| Crystal | Space group | Case | Method | Remark | Result |
|---|---|---|---|---|---|
| α-cristobalite SiO2(101) with 2.4 OSiMe3 and 2.4 OH per nm² | - | Hf atom (in a molecule with no bond to the surface; bonded to 4 N) of intact adsorbed Hf(NEtMe)4, coverage 0.61 per nm² | r2SCAN on r2SCAN+rVV10 geometries | one of several forms of this termination | net Bader charge of the hafnium atom in the ground state 2.32 e; q<sub>Bader</sub>(Hf) with the core hole (hole charge included) 2.31 e; number of electrons gained by the adsorbate on core-hole formation from Bader analysis, which overestimates the charge transfer 0.06 |
| m-phase HfO<sub>2</sub>(001) contacted on both sides by TaC(001) | - | Hf atom (bonded to 4 O at 2.02 to 2.18 Å and 1 C at 2.34 Å; 1.8 Å from the defect's centre; 2.4 Å into the monoclinic HfO2(001) from the electrode's outer plane) at an O vacancy (2.1 Å into the monoclinic HfO2(001) from the electrode's outer plane) in a stack | DFT-r2SCAN | one small model of the interface; the stack has a lower, rebuilt form; atoms move off their sites | ground-state net Bader charge on the hafnium atom 2.21 e; increase in electron population on the core-hole atom from states within about 1 eV of the Fermi energy 0.47 |
| hydroxylated m-HfO<sub>2</sub>(001) slab with 7.6 bridge-bonded OH per nm² of surface | - | surface Hf atom (bonded to 6 O, and to N of the adsorbate; 1.1 Å below the adsorbate-free surface's top heavy atom) beside intact adsorbed pyridine, surface coverage 0.95 nm⁻² | r2SCAN on r2SCAN+rVV10 geometries | - | net Bader charge of the hafnium atom in the ground state 2.63 e; q<sub>Bader</sub>(Hf) with the core hole (hole charge included) 2.78 e |
| Nb<sub>2</sub>N | P-31m | vacancy-mediated migration of Hf, Nb-site substitutional–vacancy pair, vacancy also on the Nb site | DFT-r2SCAN | - | net atomic charge of Hf from Bader analysis, lowest-energy state 1.37 e; local magnetic moment on Hf in the most stable configuration 0 μ_B; defect relaxation volume in the ground state -1.8 Å³; closest Hf-N contact in the lowest-energy structure 2.19 Å |